At the DFT-r2SCAN level, cleavage along a (100) plane doped with Cr at Ti sites in cubic titanium nitride (Fm-3m, No. 225) (Cr at 2.79 atoms per nm² = 1 per 4 primitive cells of the plane, no net charge, fracture between atomic planes spaced 2.12 Å, Ti+N-terminated on both sides) shows an energy per unit area to pull the two half-crystals rigidly apart by 0.25 Å of 0.475 J/m^2, an energy per unit area to pull the two half-crystals rigidly apart by 0.37 Å of 0.847 J/m^2, an energy per unit area to pull the two half-crystals rigidly apart by 0.45 Å of 1.102 J/m^2, an energy per unit area to pull the two half-crystals rigidly apart by 0.65 Å of 1.686 J/m^2, an energy per unit area to pull the two half-crystals rigidly apart by 0.9 Å of 2.243 J/m^2 and an energy per unit area to pull the two half-crystals rigidly apart by 1.4 Å of 2.859 J/m^2.
At the DFT-r2SCAN level, decohesion between adjacent (111) planes in cubic cadmium sulfide (F-43m, No. 216) (fracture surfaces ending in Cd and S layers respectively, originally 2.54 Å apart) (remark: may depend on the slab's thickness) shows an unrelaxed W_sep at large separation of 2.422 J/m^2.
According to DFT-r2SCAN, (111) cleavage through a layer of interstitial H in cubic carbon (Fd-3m, No. 227) (H coverage of the plane 36.48 atoms nm⁻² or 2 per primitive 1×1 cell, no net cell charge, cleavage through a 1.54 Å interlayer gap) (remark: the guests by themselves already part the crystal) has an unrelaxed W_sep at large separation of 0.030 J/m^2.
At the DFT-r2SCAN level, (111) cleavage through a layer of interstitial He in cubic rhodium (Fm-3m, No. 225) (1 He per 4 primitive in-plane unit cells (planar density 4.0 × 10¹⁴ cm⁻²), electrically neutral cell, fracture plane between layers initially 2.19 Å apart) (remark: r2SCAN probably overstates the clean faces' magnetism) shows an unrelaxed W_sep at large separation of 2.435 J/m^2.